DFT results

We ran transition-state theory on optB88-vdW//r2SCAN+rVV10 on tricarbonyl(trimethylenemethane)ruthenium adsorbed on a full inhibitor layer of (dimethylamino)trimethylsilane (bound by SiMe3(NMe2) + H* → SiC3H9* + C2H7N; 3.4 per nm²), less one molecule per cell, on amorphous InGaZnO4 with 6.9 OH per nm² (1.16 nm² cell, gas at 10 Pa) (remark: not checked against measurements; one patch of a glass that a learned potential made; the slab has a lower form; with estimated vibrations) and found that its lg θeq for molecular adsorption at 250 °C, with no reactions considered is -7.2.
We ran RPBE//rev-vdW-DF2 on the reaction Al(acac)* → Al* + acac* on Al/Sc-terminated Al3Sc(111) (acac: acetylacetonate) (remark: DFT didn't follow the whole path) and found that its transition-state energy relative to the adsorbed reactant is 1.70 eV.
When a regular Zn-O bond near the interface of amorphous HfO2 on amorphous InGaZn4O7 (0.2 Å into the amorphous HfO2 from interface 1, total charge 0, reaction: among the atoms of Zn-O + H2O, a step that breaks O-Hf and O-H and forms Ga-O, Zn-O, Zn-O, O-Hf and O-H) is calculated with HSE06 (remark: one path at one site in one model; a more direct path may be much lower; an end point may not be fully relaxed; not checked against measurements), the energy at the top of the minimum-energy path relative to the unreacted neutral site and isolated H2O is 0.82 eV.
When the recoil ejection of Br from the surface of Si(111) with one Si-H bond per outermost atom, of which 5.2 per nm² are converted to Si-Br (4.904 eV Br recoil perpendicular to and away from the surface, outermost site, 1 Br–Si surface bond, cell area 1.15 nm², 0 K, one run) is calculated with r2SCAN molecular dynamics, the normal component of the Br kinetic energy after 16.19 fs is 3.99 eV, the normal component of the Br kinetic energy after 33.79 fs is 2.83 eV, the normal component of the Br kinetic energy after 53.59 fs is 1.87 eV, the normal component of the Br kinetic energy after 82.19 fs is 1.04 eV and the normal component of the Br kinetic energy after 115.19 fs is 0.74 eV.
We ran rev-vdW-DF2 on substitutional Nb on the W site with an adjacent H adatom in freestanding single-layer 2H-WSe2 (remark: the same atoms are lower as another defect; a lower bound, as the guest's own compounds aren't counted; not checked against measurements) and found that its charge-neutral defect formation energy for tungsten-rich growth, with niobium from the body-centered cubic metal and hydrogen from H2 gas is -0.22 eV and its charge-neutral defect formation energy for selenium-rich growth, with niobium from the body-centered cubic metal and hydrogen from H2 gas is -1.70 eV.
We ran transition-state theory on RPBE on an individual Cu adatom on Co(0001) in the presence of 0.25 ML of coadsorbed I (remark: not checked against measurements; a lower route may have been missed; the added element's arrangement is assumed; the prefactor is assumed, and may be tenfold off) and found that its hopping rate per path in the easiest direction at 25 °C is 4.7e+06 s⁻¹, its hopping rate per path in the easiest direction at 100 °C is 1e+08 s⁻¹, its hopping rate per path in the easiest direction at 250 °C is 3.5e+09 s⁻¹ and its hopping rate per path in the easiest direction at 400 °C is 2.7e+10 s⁻¹.
We ran r2SCAN+rVV10 on rescaled rev-vdW-DF2 geometries on C in place of one Ti atom 0.2 Å below the TiN(100) surface (C displaced from the lattice site after relaxation) (remark: the same calculation in rev-vdW-DF2 missed its lab check on pure metals; a host atom moved far off its site; reference state: run without spin, though it may be magnetic) and found that its ΔE_seg (this site minus the equivalent site at 4.2 Å depth) is -2.39 eV.
We ran r2SCAN+rVV10 on the etch reaction ZrF4(s) + 3 Hacac(g) → ZrF(acac)3(g) + 3 HF(g) of crystalline ZrF4 [C2/c] and found that its net reaction energy per atom removed is 2.39 eV.